Computed values

Calculations on an O atom (bonded to 3 In and 1 Ga; 3.39 Å from the defect) at an O vacancy (charge +2; the missing O was bonded to 4 In; nearest metals In at 2.1 Å, In at 2.2 Å, In at 2.4 Å, In at 2.7 Å and In at 3.2 Å) in amorphous ternary oxide containing indium and gallium in a mole ratio of 2 to 1 with LAK on r2SCAN geometries (remark: such values missed their lab check; a learned potential made the glass) yield a C_Q(¹⁷O) of 1.00 MHz.

With LAK on r2SCAN geometries, we obtain for an O atom (bonded to 2 Ga and 2 Zn; 3.83 Å from the defect) at interstitial H (charge -1; as a hydroxyl; nearest metals Zn at 2.2 Å, Ga at 2.5 Å, Zn at 2.5 Å, Zn at 2.7 Å and Ga at 3.0 Å) in amorphous ternary oxide containing gallium and zinc in a mole ratio of 1 to 1 (remark: such values missed their lab check; a learned potential made the glass; metals trap two of the electrons; the sign means little, as η is near 1) a C_Q(¹⁷O) of -3.22 MHz.

Calculations on an O atom (bonded to 1 In and 2 Ga; 3.49 Å from the defect) at interstitial H (charge +1; as a hydroxyl; nearest metals Ga at 2.5 Å, In at 2.7 Å, In at 2.7 Å, Ga at 2.8 Å and In at 3.1 Å) in amorphous ternary oxide containing indium and gallium in a mole ratio of 1 to 1 with HSE06 on r2SCAN geometries (remark: such values missed their lab check; a learned potential made the glass) yield a C_Q(¹⁷O) of 4.91 MHz.

With r2SCAN meta-GGA, we obtain for an O atom (bonded to 3 In and 1 Zn; 3.20 Å from the defect) at an O vacancy holding one H (charge +1; as H on metal; the missing O was bonded to 4 Zn; nearest metals Zn at 1.9 Å, Zn at 1.9 Å, Zn at 1.9 Å, Zn at 2.2 Å and Ga at 3.4 Å) in amorphous In-Ga-Zn-O (In:Ga:Zn = 5:1:6) (remark: such values missed their lab check; a learned potential made the glass; the sign means little, as η is near 1) a C_Q(¹⁷O) of -1.88 MHz and a η (EFG) of 0.93.

Calculations on an O atom (bonded to 1 Ga and 2 Zn at 1.82 to 1.96 Å) (the lower in coupling of 2 such) in amorphous ternary oxide containing gallium and zinc in a mole ratio of 1 to 5 (defect-free, quenched sample 7) with LAK on r2SCAN geometries (remark: such values missed their lab check; a learned potential made the glass) yield a C_Q(¹⁷O) of 4.57 MHz.

With r2SCAN meta-GGA, we obtain for an O atom (bonded to 3 In; 2.69 Å from the defect) at an O vacancy holding one H (charge -1; as H on metal; the missing O was bonded to 1 In, 1 Ga and 2 Zn; nearest metals Zn at 1.6 Å, Ga at 1.7 Å, Zn at 2.0 Å, In at 2.6 Å and Zn at 3.2 Å) in amorphous In-Ga-Zn oxide (In:Ga:Zn = 4:2:3) (remark: such values missed their lab check; a learned potential made the glass; it may ionize in a larger cell; metals trap two of the electrons, and in HSE06 such forms are almost never as stable as charge +1) a C_Q(¹⁷O) of 5.80 MHz and a η (EFG) of 0.27.

Calculations on an O atom (bonded to 3 In and 1 Zn; 3.22 Å from the defect) at an O vacancy (charge +2; the missing O was bonded to 3 In; nearest metals In at 2.4 Å, In at 2.5 Å, Zn at 2.8 Å, In at 3.2 Å and In at 3.4 Å) in amorphous In-Zn oxide (In:Zn = 2:1) with HSE06 on r2SCAN geometries (remark: such values missed their lab check; a learned potential made the glass) yield a C_Q(¹⁷O) of -1.17 MHz.

With r2SCAN with semicore states, we obtain for an O atom (bonded to 4 Zn at 1.93 to 2.04 Å) in amorphous In-Zn oxide (In:Zn = 1:5) (defect-free, quenched sample 5) (remark: such values missed their lab check; a learned potential made the glass; the sign means little, as η is near 1) a C_Q(¹⁷O) of -2.55 MHz.